PBEsol on HSE06 geometries predicts that Hf-site Sr in baddeleyite-type HfO2 (charge -1, spin 1/2, about C1 symmetry, nucleus: O with 1 O at 2.09 Å and 4 Hf at 2.18 to 2.43 Å, 2.09 Å from the atom with the most spin) (remark: this charge is never the stable one) has an isotropic hyperfine parameter a for ¹⁷O of -59.5 MHz, an anisotropic part b of the ¹⁷O hyperfine interaction (A∥ = a_iso + 2b) of -60.4 MHz, a ¹⁷O quadrupolar coupling constant CQ of -5.60 MHz and a net unpaired spin inside the atomic Voronoi polyhedron of 0.383 electrons.
r2SCAN on HSE06 geometries gives O-site N neighboring Hf-site Y in ordered Hf0.5Zr0.5O2 (Pc, monoclinic) (polar orthorhombic phase, Hf and Zr in alternate (001) planes, charge +3, spin 1/2, on the O site with 2 Hf and 1 Zr at a mean 2.11 Å, about C1 symmetry, nucleus: O with 2 Zr at 2.13 to 2.25 Å and 2 Hf at 2.13 to 2.34 Å, 2.53 Å from the atom with the most spin) (remark: in a test radical the isotropic part was over 25% off the all-electron value) an isotropic hyperfine parameter a for ¹⁷O of -4.81 MHz and an anisotropic part b of the ¹⁷O hyperfine interaction (A∥ = a_iso + 2b) of -3.59 MHz.
DD-PBE0 on HSE06 geometries predicts that Al-site Ga neighboring Al-site Mg in theta-Al2O3 (charge 0, spin 1/2, on the Al site with 4 O at a mean 1.77 Å and the Al site with 6 O at a mean 1.93 Å, about C1 symmetry, nucleus: O with 2 Al at 1.82 to 1.97 Å and 1 Mg at 2.13 Å, with the most spin) (remark: HSE06, which gave the structure, may spread the hole too far) has an isotropic hyperfine parameter a for ¹⁷O of -58.0 MHz, an anisotropic part b of the ¹⁷O hyperfine interaction (A∥ = a_iso + 2b) of -129 MHz, a ¹⁷O quadrupolar coupling constant CQ of -15.0 MHz and a net unpaired spin inside the atomic Voronoi polyhedron of 0.863 electrons.
HSE06 predicts that Mg-site Na neighboring Mg-site Na in MgO (Fm-3m, cubic) (charge 0, spin 1, about D2h symmetry, nucleus: O with 6 Mg at 2.11 to 2.20 Å, 2.65 Å from the atom with the most spin, mean of 2 alike) (remark: HSE06, which gave the structure, may spread the hole too far) has an isotropic hyperfine parameter a for ¹⁷O of -11.8 MHz, an anisotropic part b of the ¹⁷O hyperfine interaction (A∥ = a_iso + 2b) of -17.9 MHz, a ¹⁷O quadrupolar coupling constant CQ of -4.29 MHz, an asymmetry parameter of the electric-field-gradient (EFG) tensor of 0.11, a net unpaired spin inside the atomic Voronoi polyhedron of 0.218 electrons and an integrated s spin density inside the atomic PAW sphere of 0.005 electrons.
HSE06 predicts that O-site N neighboring O-site N in cubic Y2O3 (Ia-3, cubic) (charge +3, spin 1/2, about C1 symmetry, nucleus: O with 4 Y at 2.27 to 2.33 Å, 2.96 Å from the atom with the most spin) has an isotropic hyperfine parameter a for ¹⁷O of -2.04 MHz, an anisotropic part b of the ¹⁷O hyperfine interaction (A∥ = a_iso + 2b) of -1.30 MHz, a ¹⁷O quadrupolar coupling constant CQ of 1.05 MHz, an asymmetry parameter of the electric-field-gradient (EFG) tensor of 0.76, a net unpaired spin inside the atomic Voronoi polyhedron of 0.007 electrons and an integrated p spin density inside the atomic PAW sphere of 0.005 electrons.
PBEsol on HSE06 geometries predicts that O-site Cl neighboring O-site F in baddeleyite (ZrO2) (charge +1, spin 1/2, on the O site with 3 Zr at a mean 2.09 Å and the O site with 3 Zr at a mean 2.09 Å, about C1 symmetry, nucleus: O with 4 Zr at 2.14 to 2.27 Å, 2.17 Å from the atom with the most spin) has an isotropic hyperfine parameter a for ¹⁷O of 2.67 MHz, an anisotropic part b of the ¹⁷O hyperfine interaction (A∥ = a_iso + 2b) of -2.79 MHz, a ¹⁷O quadrupolar coupling constant CQ of -0.79 MHz and a net unpaired spin inside the atomic Voronoi polyhedron of 0.033 electrons.
r2SCAN on HSE06 geometries gives Si-site Ag in α-quartz SiO2 (P3_221, trigonal) (charge +1, spin 1, about C1 symmetry, nucleus: O with 1 Si at 1.70 Å and 1 Ag at 2.23 Å, 2.94 Å from the atom with the most spin) (remark: a lower, rearranged state exists; may be spin-contaminated; in a test radical the isotropic part was over 25% off the all-electron value) an isotropic hyperfine parameter a for ¹⁷O of -46.7 MHz and an anisotropic part b of the ¹⁷O hyperfine interaction (A∥ = a_iso + 2b) of -60.7 MHz.
PBEsol on HSE06 geometries gives Si-site P neighboring Hf-site Ti in hafnon (HfSiO4) (charge -2, spin 1/2, about C1 symmetry, nucleus: O with 1 Si at 1.62 Å, 1 Ti at 2.11 Å and 1 Hf at 2.21 Å, 2.11 Å from the atom with the most spin) an isotropic hyperfine parameter a for ¹⁷O of 6.04 MHz, an anisotropic part b of the ¹⁷O hyperfine interaction (A∥ = a_iso + 2b) of -1.07 MHz and a net unpaired spin inside the atomic Voronoi polyhedron of 0.015 electrons.